Crystal  System  Method  Remark  Result
gas-phase negative ion formation via e⁻ + NiHI → NiI + H⁻  -  ωB97M-V//ωB97X-D3(BJ)  not checked against measurements  thermochemical threshold energy at 0 K 1.36 eV
Si  Cl at an interstitial site paired with a substitutional Sb dopant, net spin 1 μB at charge +1 and 0 μB at charge 0, in a metastable form at charge 0  r2SCAN  one charge is never the lowest (negative U); the pair isn't bound at some charges; one vibration describes it poorly; from an extrapolated curve; such barriers missed their lab check, and real ones can be far lower  classical capture barrier from the configuration-coordinate curves (electron capture at charge +1) 0.06 eV; Marcus capture barrier (electron capture at charge +1) 0.00 eV; Marcus capture barrier (hole capture at charge 0) 0.12 eV